Calculated properties

Compound & Symmetry & Method & Calculated minimum direct band gap [eV] \\
\hline
Ca2Pb4Se3Br6 & P-3m1 & HSE06 & 1.36 \\